SnTiO4 [Pc, monoclinic]
functional: HSE06, on the structure from r2SCAN
electronic permittivity in HSE06: 4.70

Fe2BiGdO6 [R3, rhombohedral]
functional: HSE06, on the structure from r2SCAN
electronic permittivity in HSE06: 5.78

CaSnTe2 [C2/m]
functional: HSE06, on the structure from r2SCAN+rVV10
electronic permittivity in HSE06: 12.54

rutile SnO2 [P4_2/mnm, tetragonal]
functional: HSE06, on the structure from r2SCAN
electronic permittivity in HSE06: 3.92
measured: electronic permittivity = 3.9 (rutile)

PtMn2O6 [Pbcn, orthorhombic]
functional: HSE06, on the structure from r2SCAN+U
electronic permittivity in HSE06: 8.64

SiI2 [P-3m1, trigonal]
functional: HSE06, on the structure from r2SCAN+rVV10
electronic permittivity in HSE06: 7.83

Ti2PbBaO6 [R3m, rhombohedral]
functional: HSE06, on the structure from r2SCANh
electronic permittivity in HSE06: 5.49

ZnTeO3 [Pnma, orthorhombic]
functional: HSE06, on the structure from r2SCAN
electronic permittivity in HSE06: 4.64

VNb3O5 [P-1, triclinic]
functional: HSE06, on the structure from r2SCAN+U
electronic permittivity in HSE06: 8.06

NaSiC2 [F-43m, cubic]
functional: HSE06, on the structure from r2SCAN
electronic permittivity in HSE06: 4.52

trirutile MoCr2O6
functional: HSE06, on the structure from r2SCAN+U
electronic permittivity in HSE06: 6.50

FeGdO3 [Pnma, orthorhombic]
functional: HSE06, on the structure from r2SCAN
electronic permittivity in HSE06: 5.13

LiNbSiO5 [Pnma]
functional: HSE06, on the structure from r2SCAN
electronic permittivity in HSE06: 3.39

HfGeS3 [R3c, rhombohedral]
functional: HSE06, on the structure from r2SCAN+rVV10
electronic permittivity in HSE06: 10.18

MgCa2SiF2 [P6_3/mmc, hexagonal]
functional: HSE06, on the structure from r2SCAN
electronic permittivity in HSE06: 6.05

RhLa3O7 [Cmcm, orthorhombic]
functional: HSE06, on the structure from r2SCAN
electronic permittivity in HSE06: 6.11